MnPb₈O (Cm) by r²SCAN -> maximum local moment m_max 3.89 μB, μ_0M_s 0.00 T, absolute spin polarisation at the Fermi level 0.0 %, min(E_non-FM) − EFM -141 meV per magnetic atom
NaV₄O₅ (Cm) by r²SCAN+U -> maximum local moment m_max 2.18 μB, μ_0M_s 0.00 T, absolute spin polarisation at the Fermi level 0.0 %, min(E_non-FM) − EFM -205 meV per magnetic atom
Cs₂FeAuF₆ (Fm-3m) by r²SCAN+U -> maximum local moment m_max 4.05 μB, μ_0M_s 0.00 T, min(E_non-FM) − EFM -15.5 meV per magnetic atom
ScFeCo (Imma) by GGA-PBE -> maximum local moment m_max 2.12 μB, μ_0M_s 0.75 T, absolute spin polarisation at the Fermi level 45 %, min(E_non-FM) − EFM 55 meV per magnetic atom
SrYMn2O6 (Pmc21) by r²SCAN -> maximum local moment m_max 2.97 μB, μ_0M_s 0.74 T, absolute spin polarisation at the Fermi level 100 %, min(E_non-FM) − EFM 29 meV per magnetic atom
Cr2SbO6 (P42/mnm) by r²SCAN+U -> maximum local moment m_max 2.16 μB, μ_0M_s 0.63 T, absolute spin polarisation at the Fermi level 100 %, min(E_non-FM) − EFM 25.4 meV per magnetic atom
nickel(III) fluoride (C2/m) by r²SCAN+U -> maximum local moment m_max 1.63 μB, μ_0M_s 0.19 T, min(E_non-FM) − EFM 7.3 meV per magnetic atom
NiCr2O7 (P21) by r²SCAN+U -> maximum local moment m_max 1.67 μB, μ_0M_s 0.00 T, min(E_non-FM) − EFM -2 meV per magnetic atom
GdWB3 (P21/m) by GGA-PBE -> maximum local moment m_max 6.91 μB, μ_0M_s 0.00 T, absolute spin polarisation at the Fermi level 0.0 %, min(E_non-FM) − EFM -6 meV per magnetic atom
Mg₂FeMoO₆ (R3) by r²SCAN+U -> maximum local moment m_max 3.45 μB, μ_0M_s 0.44 T, min(E_non-FM) − EFM 1 meV per magnetic atom
VO2(M1) (P21/c) by r²SCAN+U (remark: the magnetic order is undecided) -> maximum local moment m_max 0.82 μB, μ_0M_s 0.39 T, min(E_non-FM) − EFM 0.0 meV per magnetic atom
Mn2FePd3Sb3 (Imm2) by r²SCAN -> maximum local moment m_max 4.26 μB, μ_0M_s 0.85 T, absolute spin polarisation at the Fermi level 73 %, min(E_non-FM) − EFM 65 meV per magnetic atom
LiCdVF₆ (P-31c) by r²SCAN+rVV10 (remark: the magnetic order is undecided) -> maximum local moment m_max 1.53 μB, μ_0M_s 0.22 T, min(E_non-FM) − EFM 0.0 meV per magnetic atom
inverse perovskite Eu₃SnO by r²SCAN+rVV10 -> maximum local moment m_max 6.66 μB, μ_0M_s 1.99 T, absolute spin polarisation at the Fermi level 97 %, min(E_non-FM) − EFM 30 meV per magnetic atom
Cs₂NiO₂ (R-3m) by r²SCAN (remark: the magnetic order is undecided) -> maximum local moment m_max 1.26 μB, μ_0M_s 0.15 T, min(E_non-FM) − EFM 0.0 meV per magnetic atom
Na6MnCl8 (Fm-3m) by r²SCAN -> maximum local moment m_max 4.47 μB, μ_0M_s 0.00 T, min(E_non-FM) − EFM -1 meV per magnetic atom
PtIrF8 (C2) by GGA-PBE -> maximum local moment m_max 0.43 μB, μ_0M_s 0.08 T, absolute spin polarisation at the Fermi level 100 %, min(E_non-FM) − EFM 1 meV per magnetic atom
Mn(SO₄)(OH) (C2/c) by GGA-PBE -> maximum local moment m_max 3.16 μB, μ_0M_s 0.00 T, min(E_non-FM) − EFM -35 meV per magnetic atom
manganese(II) chromate (P2₁/c) by PBE+U -> maximum local moment m_max 2.82 μB, μ_0M_s 1.00 T, absolute spin polarisation at the Fermi level 100 %, min(E_non-FM) − EFM 31 meV per magnetic atom; vs lab value: Mn0.5Cr0.5O2 (alloy, orthorhombically distorted rutile, CaCl2 type, Pnnm): saturation moment per atom 0.107 μB
Ba₂TiReO₆ (P4/mmm) by r²SCANh -> maximum local moment m_max 1.26 μB, μ_0M_s 0.00 T, min(E_non-FM) − EFM -456 meV per magnetic atom
Ti₄FeB₆ (Cmmm) by r²SCAN (remark: the magnetic order is undecided) -> maximum local moment m_max 1.50 μB, μ_0M_s 0.06 T, absolute spin polarisation at the Fermi level 38 %, min(E_non-FM) − EFM 0.0 meV per magnetic atom
LuFe2Ge2 (P4/nmm) by r²SCAN -> maximum local moment m_max 2.69 μB, μ_0M_s 0.00 T, absolute spin polarisation at the Fermi level 0.0 %, min(E_non-FM) − EFM -41 meV per magnetic atom
RbNbF₃ (Pm-3m) by r²SCAN -> maximum local moment m_max 1.53 μB, μ_0M_s 0.00 T, min(E_non-FM) − EFM -101 meV per magnetic atom
CaNi₄In (F-43m) by r²SCAN (remark: the magnetic order is undecided) -> maximum local moment m_max 0.20 μB, μ_0M_s 0.09 T, absolute spin polarisation at the Fermi level 17 %, min(E_non-FM) − EFM 1 meV per magnetic atom
Eu(OH)Br (R3m) by r²SCAN+rVV10 -> maximum local moment m_max 6.72 μB, μ_0M_s 1.07 T, min(E_non-FM) − EFM 4 meV per magnetic atom
CoHfO3 (R-3) by r²SCAN+U -> maximum local moment m_max 2.62 μB, μ_0M_s 0.00 T, min(E_non-FM) − EFM -2 meV per magnetic atom
GdPt3B2 (P6/mmm) by r²SCAN -> maximum local moment m_max 7.22 μB, μ_0M_s 1.03 T, absolute spin polarisation at the Fermi level 21 %, min(E_non-FM) − EFM 3 meV per magnetic atom
FeCoNiGe (Pmn2₁) by r²SCAN -> maximum local moment m_max 3.04 μB, μ_0M_s 0.00 T, absolute spin polarisation at the Fermi level 0.0 %, min(E_non-FM) − EFM -10 meV per magnetic atom
NiFeSe2 (P4/nmm) by r²SCAN -> maximum local moment m_max 3.04 μB, μ_0M_s 0.00 T, absolute spin polarisation at the Fermi level 0.0 %, min(E_non-FM) − EFM -168.3 meV per magnetic atom
NaLiCo₃S₄ (P3m1) by r²SCAN+rVV10 -> maximum local moment m_max 2.28 μB, μ_0M_s 0.00 T, min(E_non-FM) − EFM -131 meV per magnetic atom
gadolinium indate (P6₃/mmc) by r²SCAN -> maximum local moment m_max 6.87 μB, μ_0M_s 0.00 T, min(E_non-FM) − EFM -3 meV per magnetic atom
Ac₂NiMnO₆ (P4/mmm) by r²SCAN+U -> maximum local moment m_max 2.91 μB, μ_0M_s 0.48 T, absolute spin polarisation at the Fermi level 100 %, min(E_non-FM) − EFM 14 meV per magnetic atom